Calculated properties

We ran r²SCAN on an In atom (with a share of the trapped electrons; neighbours O at 2.07, 2.10 and 2.36 Å; nearest metal In at 2.93 Å; 1.79 Å from the defect) at an O vacancy holding one H (charge -1; as H on metal; the missing O was bonded to 2 In and 1 Zn; nearest metals In at 1.8 Å, In at 1.8 Å, Zn at 2.0 Å, Ga at 3.0 Å and Ga at 3.4 Å) in a-InGaZnO$_{4}$ cooled at a rate of 3 × 10¹² K/s (remark: such values missed their lab check, which had only other elements; a learned potential made the glass; metals trap two of the electrons, and in HSE06 such forms are almost never as stable as charge +1) and found that its nuclear quadrupole interaction constant C_Q(¹¹⁵In) is 387 MHz and its asymmetry parameter η of the electric field gradient tensor is 0.70.